DFT results

Calculations on CsFeO2 in Cc with r²SCAN+U+rVV10 yield an E<sub>f</sub> of -1.79 eV/atom.
With DD-r²SCANH with spin-orbit coupling, we obtain for CaLa2ZrO6 in R3 a DD-r²SCANH direct–fundamental gap difference E<sub>g</sub>,dir − E<sub>g</sub> of 0.18 eV.
Calculations on NiCoLiSi in F-43m, #216 (spin polarization neglected) with r2SCAN meta-GGA yield a shear modulus of elasticity of 109 GPa and a Young's modulus of 271 GPa.
With DFT (PBE), we obtain for thallous tetrafluoroborate in I4<sub>1</sub>/amd, #141 a net spin moment of 0.00 μB per atom.